According to r2SCAN meta-GGA, monoclinic ZrMo2O8(110) surface (C2/c, no. 15) (terminated by O over half a plane of Mo, O, O, 2 O and MoO) has a calculated surface gap of 2.68 eV.
At the r²SCAN+rVV10 with HSE06 band edges level, Se on the Ge site in K2GeSe3 (P-1, no. 2) shows an E_ZPL (hole capture, initial charge -1) of 1.71 eV, a relaxation energy E_rel (hole capture, initial charge -1) of 0.81 eV, an average phonon energy ⟨ħω⟩ for hole trapping at a defect of charge -1 of 14 meV, a Huang–Rhys factor (lower bound) for hole capture in the -1 charge state of 56.7, a classical hole capture barrier (q = -1) of 0.25 eV and an emission peak energy for radiative hole capture in charge state -1 of 0.91 eV.
According to r²SCAN with HSE06 band edges, H at an interstitial site in calcite-type ScBO3 (in the growth that favours it most) has a formation energy at the VBM for charge state +1 of -1.89 eV and a formation energy at the VBM for charge state -1 of 6.62 eV.
At the r2SCAN meta-GGA level, P as a dilute alloying solute in ScGe2 (Cmcm, no. 63) (remark: it replaces Ge; with a chemical potential of 0.0 eV for the replaced atom) shows an E_sol relative to the pure solute element of -0.76 eV.
At the r²SCAN with HSE06 band edges level, Sr on La's site in SrLa2O4 (Fd-3m) (remark: further charges may be stable) shows a ZPL energy for electron capture by the 0 charge state of 4.26 eV, a Franck–Condon relaxation energy on electron trapping by the 0 charge state of 0.86 eV, a mean energy of the phonons coupled to electron capture by a center of charge 0 of 41 meV, a lower bound on the Huang–Rhys factor S for electron capture in charge state 0 of 20.7, a classical CC-diagram barrier to nonradiative electron trapping by a defect of charge 0 of 3.39 eV and a PL peak position for radiative electron capture by the 0 charge state of 3.40 eV.
At the r2SCAN meta-GGA level, MnCo2Al3(100) surface (P4/mmm, no. 123) (terminated by MnCo2 over 3 Al) shows a work function Φ of 3.99 eV.
According to HSE06 hybrid DFT, a N atom occupying an O lattice site in scheelite-type YVO4 (I4_1/a, no. 88) (remark: further charges may be stable) has a (+3/+2) thermodynamic transition level above the valence band edge of 1.17 eV, a (+3/+2) thermodynamic transition level below the conduction band edge of 3.23 eV, a (+2/+1) thermodynamic transition level above the valence band edge of 1.63 eV, a (+2/+1) thermodynamic transition level below the conduction band edge of 2.77 eV, a (+1/0) thermodynamic transition level above the valence band edge of 2.01 eV and a (+1/0) thermodynamic transition level below the conduction band edge of 2.39 eV.
According to r2SCAN meta-GGA, MgZr3PdPt2Al2(131) surface (Amm2, no. 38) (terminated by 2 Pt over 2 Zr) has a work function Φ of 4.17 eV.